| compound | space group | functional | remark | softest optical mode frequency at q = 0 (negative if unstable) [1/cm] |
|---|---|---|---|---|
| Ti2NbC | #12 | GGA-PBEsol | - | 62.66 |
| Ir3RhCo4 | R3m | PET-OMat-S (machine-learned potential) | - | 50.82 |
| Fe5Al2 | R-3m | MEAM (force field) | - | 137.6 |
| Rh2NiAl4 | #166 | SevenNet-l3i5 (machine-learned potential) | - | 86.41 |
| La2PbI2 | #164 | optB86b-vdW | - | 53.52 |
| V11Pt | Immm | PET-OMAD-S (machine-learned potential) | - | 128.3 |
| Al4N3P | #156 | PET-MAD-S 1.6 (machine-learned potential) | - | 117.3 |
| Mn2Sn3O8 | #12 | GGA-PBEsol | - | 109.0 |
| W4Pt5Cu | #123 | GGA-PBEsol | - | 43.13 |
| In5Te2Se2S | R3m | GGA-PBEsol | - | 35.01 |
| SnZnS2 | #8 | rVV10 | doubtful: it relaxed to a cell whose proportions differ from the given one's by over 8% | 73.32 |
| AgSn2Bi | #11 | GGA-PBEsol | - | 32.03 |
| Ba4Mg3 | #139 | GGA-PBEsol | - | 32.28 |
| Fe4Pd5 | I4/mmm | PET-OMat-S (machine-learned potential) | - | 85.01 |
| Ti3Pt2NiGe3 | #156 | PET-OMat-S (machine-learned potential) | - | 68.07 |
| RbKAu2 | Amm2 | PET-MAD-S 1.6 (machine-learned potential) | - | 44.80 |
| Co2Ni3Cu2 | #107 | GGA-PBEsol | - | 93.35 |
| TaVRuAl | F-43m | PET-OMat-S (machine-learned potential) | - | 171.1 |
| Mg2Cd3Se3Te2 | R3m | PET-MAD-S 1.6 (machine-learned potential) | - | 24.74 |
| ScZr2N3 | #164 | SevenNet-0 (machine-learned potential) | - | 122.6 |
| Pt2AuZn6 | #12 | MACE-MPA-0 (machine-learned potential) | - | 40.98 |
| Ti2Ga5 | P4/mbm | PET-OMat-S (machine-learned potential) | - | 76.27 |
| NbCoNiAl | #216 | PET-OMat-S (machine-learned potential) | - | 116.8 |
| Sc5As4Se | Immm | MACE-MPA-0 (machine-learned potential) | - | 84.29 |